Computed values

orthorhombic MgB2C2 (Pnnm, orthorhombic); PBEsol; formation energy from the elements: -0.15 eV per atom
tetragonal Pd2AgSn (P4/mmm, tetragonal); HSE06 (remark: doubtful: it includes the strain energy of another functional's geometry); formation energy from the elements: -0.45 eV per atom
cubic TiNi4Ga (F-43m, cubic); HSE06 (remark: doubtful: it includes the strain energy of another functional's geometry); formation energy from the elements: -0.25 eV per atom
trigonal Rh2In2Sn (P-3m1, trigonal); SevenNet-l3i5 (machine-learned potential); formation energy from the elements: -0.44 eV per atom
Pt2B3 (P63/mmc); PBEsol; formation energy from the elements: 0.10 eV per atom
trigonal Zr2VSe3Te3 (P3m1, trigonal); rVV10; formation energy from the elements: -0.87 eV per atom
Pt4CuAl3 (P4/mmm); TM (remark: doubtful: it includes the strain energy of another functional's geometry); formation energy from the elements: -0.77 eV per atom
orthorhombic SiGeS2Se2 (Imma, orthorhombic); SevenNet-l3i5+D3(BJ) (machine-learned potential) (remark: doubtful: it relaxed to a cell whose proportions differ from the given one's by over 8%); formation energy from the elements: -0.44 eV per atom
Ba4Pb3O10 (I4/mmm); SOGGA; formation energy from the elements: -1.89 eV per atom
TaZrCN (R3m); PET-OMAD-S (machine-learned potential); formation energy from the elements: -1.27 eV per atom
cubic Sc3GeO (Pm-3m, cubic); SCAN; formation energy from the elements: -1.63 eV per atom
orthorhombic ScAgIn (Amm2, orthorhombic); HSE06; formation energy from the elements: -0.38 eV per atom